DFT results

Compound, Space group, Method, Result
Al4La10Ge11, "C2/m, monoclinic", DFT-r2SCAN, closest Ge–Ge contact distance 2.63 Å; shortest Al–Ge bond length 2.72 Å; shortest La–Ge bond length 3.13 Å
GdBi3O4Cl4, Pmm2, r2SCAN+rVV10, shortest Bi–O bond length 2.26 Å; shortest Gd–O bond length 2.34 Å; shortest Gd–Cl bond length 2.91 Å; shortest Bi–Cl bond length 3.07 Å
PuNpLi2F8, "I-4, tetragonal", r2SCAN+U, shortest Li–F bond length 1.90 Å; shortest Pu–F bond length 2.37 Å; shortest Np–F bond length 2.39 Å
ScMn2Al, P4mm, DFT-r2SCAN, closest Mn–Mn contact distance 2.60 Å; shortest Mn–Al bond length 2.70 Å; shortest Sc–Mn bond length 2.90 Å
AgCuSc2, "Fm-3m, cubic", DFT-r2SCAN, shortest Sc–Ag bond length 2.89 Å; shortest Sc–Cu bond length 2.89 Å
Ni4InSi, Pmc21, DFT-r2SCAN, shortest Ni–Si bond length 2.26 Å; shortest Ni–In bond length 2.53 Å
C12H17IO3, "P21, monoclinic", r2SCAN+rVV10, shortest H–O bond length 0.98 Å; shortest C–H bond length 1.09 Å; shortest C–O bond length 1.22 Å; closest C–C contact distance 1.33 Å; shortest C–I bond length 2.24 Å
C3H12BiCl3N6S3, "Cc, monoclinic", r2SCAN+rVV10, shortest N–H bond length 1.01 Å; shortest C–N bond length 1.32 Å; shortest C–S bond length 1.73 Å; shortest H–Cl bond length 2.27 Å; shortest Bi–S bond length 2.75 Å
Pu2CuKS4, "Cmcm, orthorhombic", DFT-r2SCAN, shortest Cu–S bond length 2.31 Å; shortest Pu–S bond length 2.76 Å; shortest K–S bond length 3.18 Å
YCoNi2Ga4, R-3m, DFT-r2SCAN, shortest Co–Ga bond length 2.45 Å; shortest Ni–Ga bond length 2.46 Å; shortest Y–Ga bond length 2.96 Å
AgZr4Si4, "C2/m, monoclinic", DFT-r2SCAN, closest Si–Si contact distance 2.39 Å; shortest Ag–Si bond length 2.52 Å; shortest Zr–Si bond length 2.73 Å
AuSc, "Pm-3m, cubic", DFT-r2SCAN, shortest Sc–Au bond length 2.93 Å
TiPdNi2O6, "R3, rhombohedral", r2SCAN+U, shortest Ti–O bond length 1.89 Å; shortest Ni–O bond length 1.99 Å; shortest Pd–O bond length 1.99 Å
Ba6Ag3Ge5, Cm, DFT-r2SCAN, closest Ge–Ge contact distance 2.59 Å; shortest Ag–Ge bond length 2.82 Å; shortest Ba–Ag bond length 3.32 Å; shortest Ba–Ge bond length 3.36 Å
VAmLiF6, "P-31c, trigonal", r2SCAN+U, shortest Li–F bond length 2.02 Å; shortest V–F bond length 2.03 Å; shortest Am–F bond length 2.35 Å
SnCu4Y, "F-43m, cubic", DFT-r2SCAN, closest Cu–Cu contact distance 2.55 Å; shortest Cu–Sn bond length 2.99 Å; shortest Y–Cu bond length 2.99 Å
Ga4CuBa4, "P42/nmc, tetragonal", DFT-r2SCAN, shortest Cu–Ga bond length 2.67 Å; shortest Ba–Cu bond length 3.01 Å
FeMnYSi2, "I-4m2, tetragonal", DFT-r2SCAN, shortest Fe–Si bond length 2.40 Å; shortest Mn–Si bond length 2.40 Å; shortest Y–Si bond length 3.02 Å
ZnLi4Se3, "Cc, monoclinic", DFT-r2SCAN, shortest Zn–Se bond length 2.39 Å; shortest Li–Se bond length 2.49 Å
YMg6Al, Amm2, DFT-r2SCAN, closest Mg–Mg contact distance 3.07 Å; shortest Mg–Al bond length 3.11 Å; shortest Y–Al bond length 3.12 Å
CPONCl2, "P21/c, monoclinic", r2SCAN+rVV10, shortest C–O bond length 1.17 Å; shortest C–N bond length 1.21 Å; shortest P–N bond length 1.69 Å; shortest P–Cl bond length 2.07 Å
AgSO4, I-4, DFT-r2SCAN, shortest S–O bond length 1.48 Å; shortest Ag–O bond length 2.17 Å
MnK2Si3O8, "P1, triclinic", r2SCAN+U, shortest Si–O bond length 1.58 Å; shortest Mn–O bond length 2.03 Å; shortest K–O bond length 2.63 Å
Zn5MoHf6, "Cmmm, orthorhombic", DFT-r2SCAN, shortest Hf–Zn bond length 2.80 Å; shortest Hf–Mo bond length 2.83 Å
AuAg3Ba3, "C2/m, monoclinic", DFT-r2SCAN, closest Ag–Ag contact distance 2.76 Å; shortest Ag–Au bond length 2.81 Å; shortest Ba–Au bond length 3.38 Å; shortest Ba–Ag bond length 3.41 Å
Au2CaBa, "P63/mmc, hexagonal", DFT-r2SCAN, shortest Ca–Au bond length 2.99 Å; shortest Ba–Au bond length 3.45 Å
GaAg3Ba2Ge4, "P-4m2, tetragonal", DFT-r2SCAN, shortest Ag–Ge bond length 2.67 Å; shortest Ga–Ge bond length 2.70 Å; shortest Ba–Ge bond length 3.48 Å
Ni9VTi2, "P4/mmm, tetragonal", DFT-r2SCAN, closest Ni–Ni contact distance 2.51 Å; shortest Ti–Ni bond length 2.51 Å; shortest V–Ni bond length 2.51 Å
C24H12I4N2, "P-1, triclinic", r2SCAN+rVV10, shortest C–H bond length 1.08 Å; closest C–C contact distance 1.22 Å; shortest C–N bond length 1.32 Å; shortest C–I bond length 2.10 Å
Bi6PbS10, "R-3m, rhombohedral", r2SCAN+rVV10, shortest Bi–S bond length 2.72 Å; shortest Pb–S bond length 2.94 Å
SnAlGa5, "P4/mmm, tetragonal", DFT-r2SCAN, shortest Ga–Al bond length 2.85 Å; closest Ga–Ga contact distance 2.85 Å; shortest Ga–Sn bond length 2.95 Å
C9H12CuN4O6, P-1, r2SCAN+rVV10, shortest O–H bond length 0.97 Å; shortest C–H bond length 1.08 Å; shortest C–O bond length 1.23 Å; shortest C–N bond length 1.32 Å; shortest Cu–N bond length 1.97 Å